Simulation summary

Ni2PtCu2Zn2 in C2/m by DFT-r2SCAN → Zn 3d PDOS per atom integrated over occupied states 10, E_F-referenced center of mass of the occupied Zn 3d partial DOS -7.60 eV
Cr2RhIr in Pmmm by DFT-r2SCAN → ΔE_f -0.20 eV/atom
ScFe4Al8 in I4/mmm, tetragonal by DFT-r2SCAN → magnetization 0.42 T, spin polarisation P(E_F) -44 %
CsKNp2O7 in P4/mmm, tetragonal by DFT-r2SCAN → ΔE_f -2.84 eV/atom
Na2LiCeI6 in R3, rhombohedral by r²SCAN+U → ΔE_f -1.54 eV/atom
La6Sb3AsS2 in C2/m, monoclinic by r²SCAN+rVV10 → nearest-neighbour La–S distance 3.04 Å, nearest-neighbour La–As distance 3.06 Å, nearest-neighbour La–Sb distance 3.19 Å
BaSrAuGeSi2 in Fmmm, orthorhombic by DFT-r2SCAN → NN Si–Si separation 2.35 Å, nearest-neighbour Au–Si distance 2.44 Å, nearest-neighbour Ge–Si distance 2.44 Å, nearest-neighbour Sr–Ge distance 3.37 Å, nearest-neighbour Ba–Ge distance 3.48 Å
Ti4InC2Sb in P-6m2 by DFT-r2SCAN → In-site V_zz -24.4 ×10²¹ V/m², asymmetry parameter η of the In EFG tensor 0.00, In NQCC (absolute value) 456 MHz, highest In NQR frequency 75.9 MHz, C-site V_zz 0.16 ×10²¹ V/m², asymmetry parameter η of the C EFG tensor 0.00